Simulation summary

Boltzmann equation in r2SCAN+rVV10 gives CdGaSbTe in R3m, rhombohedral a r2SCAN BTE coherent share of κ_lat at 300 K of 1.00 %, a κL,max/κL,min at 300 K (r2SCAN, BTE) of 1.26, a lattice thermal conductivity along the least conductive direction at 300 K (BTE, r2SCAN) of 5.85 W/m·K, a r2SCAN BTE mode-averaged phonon linewidth normalized by frequency at 300 K of 1.30 % and a direction-averaged lattice contribution to the thermal conductivity at 300 K from Boltzmann transport theory at the r2SCAN level of 6.87 W/m·K.